Computed values

Crystal & System & Functional & Remark & ¹⁷O C_Q [MHz] \\
\hline
a-InGaZnO₄ (low density, 5.53 g/cc) & O atom (bonded to 1 In and 2 Ga at 1.83 to 2.22 Å), defect-free quenched configuration #4 & HSE06 on r²SCAN geometries & such values missed their lab check; a learned potential made the glass & 5.74 \\